Task: estimate the HSE06 ΔSCF on r²SCAN geometries result for an O atom (of a hydroxyl; neighbours In at 2.14 Å (which has 5 O), In at 2.25 Å (6 O); H at 0.989 Å; 0.99 Å from the defect) at interstitial H (charge +1; as a hydroxyl; nearest metals In at 2.7 Å, In at 2.7 Å, In at 2.8 Å, In at 3.1 Å and In at 3.3 Å) in am-In2O3 (remark: a learned potential made the glass; includes a lasting rearrangement of the glass; without the cell's charged background, about 0.2 eV higher per unit of positive charge).
Answer: core-electron binding energy shift ΔCEBE of O 1s from the O mean in the defect-free film 1.23 eV

Q: What does optB88-vdW//rev-vdW-DF2 give for SiHI2 on Si-terminated tetragonal WSi2(112) (remark: the same calculation in rev-vdW-DF2 missed its lab check; some starts fell apart, so it may be short-lived)?
A: The energy of formation from HI(g), SiH4(g) and H2(g) is -2.80 eV.

Task: estimate the RPBE on rescaled r²SCAN geometries result for a free-standing 0.49 nm diameter [111] nanowire of Nb (space group Im-3m) (3 atoms per repeat) (remark: not checked against measurements).
Answer: energy ΔE above the bulk crystalline phase (T = 0 K) 2.093 eV atom⁻¹ and surface excess energy based on nominal area at 0 K 2.23 J m⁻²

Q: What does DFT-LDA give for Cd-doped tetragonal (P42/nmc) Hf0.5Zr0.5O2 with Cd on 9.38% of cation sites and compensating vacancies on 4.69% of O sites (stress-free, one quasi-random Zr15Hf14Cd3O61 cell) (remark: not checked against measurements; the tetragonal cell is distorted, and is tetragonal only on average)?
A: The min(a_pc, b_pc, c_pc) is 5.048 Å, the intermediate axis length of the pseudocubic unit cell is 5.059 Å and the longest cell edge in the pseudocubic setting is 5.075 Å.

Q: What does transition-state theory on ωB97M-V//r²SCAN+rVV10 give for the reaction Mo(NtBu)2(NMe2)* + H2 → MoH(NtBu)(NHtBu)(NMe2)* on AlN(0001), with NH2 on three in four of the top Al atoms and NH3 on the rest, carrying the product of N-H* + Mo(NtBu)2(NMe2)2 → N-Mo(NtBu)2(NMe2)* + HNMe2 (1.00 nm² cell, gas at 10 Pa) (remark: not checked against measurements; the polar slab has an unscreened field; the precursor's own reaction is doubtful; with estimated vibrations)?
A: The log10 of the first-order rate constant for reaction of the adsorbed species, in s⁻¹, at 250 °C is -11.1.

Task: estimate the transition-state theory on HSE06-D3(BJ)//r²SCAN+rVV10 result for the reaction O-H* + HfCp2Me2 → O-Hf(C5H5)2Me* + CH4 (HfCp2Me2 = bis(cyclopentadienyl)dimethylhafnium) at a full inhibitor layer of (dimethylamino)trimethylsilane (bound by SiMe3(NMe2) + H* → SiC3H9* + C2H7N; 2.8 per nm²), less one molecule per cell, on amorphous SiO2 with 4.1 OH per nm² (1.45 nm² cell, gas at 10 Pa) (remark: not checked against measurements; one patch of a glass that a learned potential made; the slab has a lower form; with estimated vibrations).
Answer: Arrhenius activation energy referenced to the adsorbed state at 250 °C 1.07 eV, log10 of the first-order rate constant for reaction of the adsorbed species, in s⁻¹, at 250 °C 1.2, log10 of the backward rate constant (s⁻¹) at 250 °C -8.5 and log10 of the reaction probability at 250 °C -9.4

Task: estimate the DD-PBE0 on HSE06 geometries result for interstitial hydrogen in α-alumina (space group R-3c) (charge 0, spin 1/2, about S6 symmetry, nucleus: Al with 6 O at 1.85 to 1.98 Å, 2.77 Å from the atom with the most spin, mean of 6 alike) (remark: this charge is never the stable one).
Answer: ²⁷Al C_Q 1.78 MHz and local spin population from Voronoi analysis -0.001 electrons

Task: estimate the r²SCAN + T-matrix and Boltzmann transport result for Be on C's site in 4H-SiC (space group P63mc) (4H polytype, quasi-cubic (k) C site, charge -2, no free-carrier scattering, averaged over directions) (remark: this method missed its lab check on dopants that give free carriers; the defect's scattering is probably a little low; the change in the bonds probably reaches beyond the atoms calculated).
Answer: lattice thermal conductivity (LTC) with 1 × 10^17 defects/cm^3 at T = 300 K 428 W/(m·K), lattice thermal conductivity κ_L (300 K, 1e18 defects/cm³) 424 W/(m·K), κ_lat(300 K) at a defect concentration of 1×10¹⁹ cm⁻³ 393 W/(m·K), lattice contribution to the thermal conductivity at 300 K with 1 × 10²⁰ defects per cm³ 275 W/(m·K) and κ_ph (T = 300 K, n_def = 1 × 10²¹ cm⁻³) 130 W/(m·K)

Q: What does B2GP-PLYP-D3(BJ)//ωB97X-D3(BJ) give for dissociative electron attachment to gas-phase POF yielding O⁻ and PF (remark: not checked against measurements)?
A: The thermochemical threshold at 0 K is 5.55 eV.

Q: What does hybrid DFT (HSE06) give for titanium replacing gallium in corundum-type gallium oxide (remark: less sure for a partly filled d or f shell; the host's gap may be too narrow; this method missed its lab check)?
A: The trap level E_t − E_v (+1/0) is 3.94 eV and the trap depth E_c − E_t (+1/0) is 0.70 eV.

Q: What does DFT (r2SCAN) give for an O atom (bonded to 2 Ga and 1 Zn; 3.20 Å from the defect) at an O vacancy (charge 0; the missing O was bonded to 1 Ga and 2 Zn; nearest metals Ga at 1.4 Å, Zn at 1.8 Å, Zn at 1.9 Å, Ga at 2.9 Å and Ga at 3.0 Å) in InGaZnO4 (amorphous, quench rate = 3 K/ps) (remark: such values missed their lab check; a learned potential made the glass; the sign means little, as η is near 1)?
A: The oxygen-17 quadrupolar coupling C_Q is 5.07 MHz and the EFG asymmetry parameter η is 0.92.

Task: estimate the r²SCAN+rVV10//rev-vdW-DF2 result for the (2 0 1) surface of orthorhombic titanium monosilicide (TiSi) (space group Pnma) (outer planes as cut: TiSi/Si/Si/TiSi at depths of 0.0/0.6/0.9/1.5 Å, axes: 6.5 × 3.6 × 5.0 Å) (remark: not checked against measurements).
Answer: surface energy (at mid-range chemical potentials) 2.9 J m⁻²